Calculated properties

compound  space group  system  theory  remark  surface energy σ [J/m²]
AlTiTaO$_6$  P4$_2$nm  (100) surface, 9.2 Å thick layer  hybrid DFT (HSE06)  -  1.06
Ta$_5$Mo$_2$  C2/m  (001) surface, 7.2 Å thick layer  EAM (force field)  -  2.56
Ti$_5$ZnSb$_2$  I4/mcm  (100) surface, 10.4 Å thick layer  r²SCAN+SOC  doubtful: it includes the strain energy of another functional's geometry  1.56
ordered Zr$_{0.5}$Ti$_{0.5}$B$_2$  P6/mmm  (11$\bar{2}$0) surface, 6.2 Å thick layer  HSE12s  doubtful: it includes the strain energy of another functional's geometry  4.02
SrPdAuSi$_2$  I$\bar{4}$m2  (100) surface, 6.5 Å thick layer  DFT (PBEsol)  -  1.10
Mn2FePdNi2  P4mm  (110) surface, 7.7 Å film  DFT (PBEsol)  -  2.09
BiInSe$_3$  Pnma  (100) surface, 4.9 Å thick layer  HISS  doubtful: it includes the strain energy of another functional's geometry  0.23
Mo$_2$GaC  R3m  (11$\bar{2}$0) surface, 4.5 Å thick layer  DFT (PBEsol)  -  2.57
Ba2SrWO6  C2/m  (010) surface, 6.0 Å film  hybrid DFT (HSE06)  -  0.78
ordered Ba$_{0.5}$Ca$_{0.5}$  P4/nmm  (100) surface, 7.0 Å thick layer  DFT (r2SCAN)  -  0.41
HfZr$_4$C$_4$N  I4/mmm  (110) surface, 9.3 Å thick layer  optB88-vdW  doubtful: it includes the strain energy of another functional's geometry  1.82
ordered In$_{0.4}$Al$_{0.6}$P$_{0.2}$As$_{0.8}$  Cm  (010) surface, 6.1 Å thick layer  DFT (PBEsol)  -  0.77
V$_7$Co$_6$  R$\bar{3}$m  (10$\bar{1}$1) surface, 8.0 Å thick layer  r²SCAN+rVV10  -  3.59
Y$_2$Cu$_2$Ga  Cmmm  (110) surface, 7.7 Å thick layer  DFT (PBEsol)  -  1.47
KNaPdSe$_2$  Cmc2$_1$  (110) surface, 3.6 Å thick layer  hybrid DFT (HSE06)  doubtful: it includes the strain energy of another functional's geometry  0.55
CdAlSbSe  R3m  (11$\bar{2}$0) surface, 6.5 Å thick layer  DFT (PBEsol)  -  0.48
Pb$_2$CdSeTe$_2$  C2/m  (110) surface, 12.5 Å thick layer  TPSS  doubtful: it includes the strain energy of another functional's geometry  0.17
Ba$_2$Fe$_2$OSe$_2$F$_2$  I4/mmm  (100) surface, 8.2 Å thick layer  DFT (PBEsol)  -  0.63
WMo$_2$Al$_8$  C2/m  (100) surface, 4.5 Å thick layer  BLYP  doubtful: it includes the strain energy of another functional's geometry  1.52
VPd$_2$Ag  P4/mmm  (110) surface, 5.9 Å thick layer  MACE-MPA-0 (machine-learned potential)  -  1.46
rhombohedral sodium azide  -  (10$\bar{1}$0) surface, 10.5 Å thick layer  r²SCAN+rVV10  -  0.56
ruthenium dinitride  Pnnm  (100) surface, 4.1 Å thick layer  DFT (PBEsol)  -  2.57
CdZn4Se4Te  R3m  (11-20) surface, 6.1 Å film  hybrid DFT (HSE06)  -  0.28
Cd$_2$OSe  Cmc2$_1$  (110) surface, 7.2 Å thick layer  DFT (PBEsol)  doubtful: the cells may differ in a second way, such as a distortion that only some of them made, so their differences needn't come from the stated change  0.30